DFT results

HSEsol predicts that the (112̄0) surface of indium aluminum antimonide (In₂AlSb₃) (No. 156) (slab thickness = 4.5 Å) has an electron affinity (EA) of 3.57 eV.